crystal & space group & functional & compression modulus [GPa] \\
\hline
Ti$_{3}$Co$_{2}$Cu & P$\bar{3}$m1 & PET-OMat-S (machine-learned potential) & 150 \\
SrAuAg & P$\bar{6}$m2 & optB88-vdW & 49 \\